Pu3Sb (Pm-3m) was studied in r²SCAN+rVV10, where its Pu 6d projected DOS at the Fermi level (states/eV per Pu atom) equals 0.37, its Pu 5f projected DOS at the Fermi level (states/eV per Pu atom) equals 3.50, its Sb 5s projected DOS at the Fermi level (states/eV per Sb atom) equals 0.011 and its Sb 5p projected DOS at the Fermi level (states/eV per Sb atom) equals 0.11. YGe (Pnma) was studied in r2SCAN, where its Y 4d projected DOS at the Fermi level (states/eV per Y atom) equals 0.61, its Ge 4s projected DOS at the Fermi level (states/eV per Ge atom) equals 0.013 and its Ge 4p projected DOS at the Fermi level (states/eV per Ge atom) equals 0.17. Ca6Ag5Au (Cmmm) was studied in r2SCAN, where its Ca 3d projected DOS at the Fermi level (states/eV per Ca atom) equals 0.86, its Ag 4d projected DOS at the Fermi level (states/eV per Ag atom) equals 0.032 and its Au 5d projected DOS at the Fermi level (states/eV per Au atom) equals 0.049. ScMgAu2Zn2 (P-3m1) was studied in r2SCAN, where its Sc 3d projected DOS at the Fermi level (states/eV per Sc atom) equals 1.24, its Au 5d projected DOS at the Fermi level (states/eV per Au atom) equals 0.064 and its Zn 3d projected DOS at the Fermi level (states/eV per Zn atom) equals 0.007. Within r2SCAN, Sc8MnGa2 (Immm) is found to have a Sc 3d projected DOS at the Fermi level (states/eV per Sc atom) of 0.61, a Mn 3d projected DOS at the Fermi level (states/eV per Mn atom) of 0.20, a Ga 4s projected DOS at the Fermi level (states/eV per Ga atom) of 0.011 and a Ga 4p projected DOS at the Fermi level (states/eV per Ga atom) of 0.15. Sc2PdAu (P4/mmm) was studied in r2SCAN, where its Sc 3d projected DOS at the Fermi level (states/eV per Sc atom) equals 0.75, its Pd 4d projected DOS at the Fermi level (states/eV per Pd atom) equals 0.21 and its Au 5d projected DOS at the Fermi level (states/eV per Au atom) equals 0.10. Within r2SCAN, Sc2Rh4Pt2B (I4/mmm) is found to have a Sc 3d projected DOS at the Fermi level (states/eV per Sc atom) of 0.17, a Rh 4d projected DOS at the Fermi level (states/eV per Rh atom) of 1.05, a Pt 5d projected DOS at the Fermi level (states/eV per Pt atom) of 0.63 and a B 2p projected DOS at the Fermi level (states/eV per B atom) of 0.10. Ti4AsSe5 (C2/m) was studied in r2SCAN, where its Ti 3d projected DOS at the Fermi level (states/eV per Ti atom) equals 1.17, its As 4s projected DOS at the Fermi level (states/eV per As atom) equals 0.005, its As 4p projected DOS at the Fermi level (states/eV per As atom) equals 0.055 and its Se 4p projected DOS at the Fermi level (states/eV per Se atom) equals 0.14. Within r2SCAN, YFeSi2 (P21/m) is found to have an Y 4d projected DOS at the Fermi level (states/eV per Y atom) of 0.37, a Fe 3d projected DOS at the Fermi level (states/eV per Fe atom) of 0.64 and a Si 3p projected DOS at the Fermi level (states/eV per Si atom) of 0.14. ordered La5Sn1.5Ge1.5 (P-62m) was studied in r2SCAN, where its La 5d projected DOS at the Fermi level (states/eV per La atom) equals 0.87, its La 4f projected DOS at the Fermi level (states/eV per La atom) equals 0.066, its Sn 5s projected DOS at the Fermi level (states/eV per Sn atom) equals 0.012, its Sn 5p projected DOS at the Fermi level (states/eV per Sn atom) equals 0.14, its Ge 4s projected DOS at the Fermi level (states/eV per Ge atom) equals 0.011 and its Ge 4p projected DOS at the Fermi level (states/eV per Ge atom) equals 0.11. Within r2SCAN, Mg5Rh4In (P4/mmm) is found to have a Rh 4d projected DOS at the Fermi level (states/eV per Rh atom) of 0.57, an In 5s projected DOS at the Fermi level (states/eV per In atom) of 0.074 and an In 5p projected DOS at the Fermi level (states/eV per In atom) of 0.45. Within r2SCAN, Rh2Ir9Pt (P4/mmm) is found to have a Rh 4d projected DOS at the Fermi level (states/eV per Rh atom) of 0.95, an Ir 5d projected DOS at the Fermi level (states/eV per Ir atom) of 1.07 and a Pt 5d projected DOS at the Fermi level (states/eV per Pt atom) of 0.73.